Simulation summary

- SiO₂ on (001) silicon under 1.5% in-plane biaxial compression, Si atom (bonded to 3 Si at 2.34 to 2.40 Å; 3.5 Å from the defect's centre; 7.6 Å into the Si from the interface) at a Si vacancy (charge -2; 7.7 Å into the Si from the interface) in a stack: r2SCAN ΔSCF on HSE06 geometries (remark: atoms' shifts narrowly missed their lab check; one small model of the interface; the frozen core made Si's shifts 12% too large in test molecules) Si 2p BE shift vs. the same atom without the defect -1.05 eV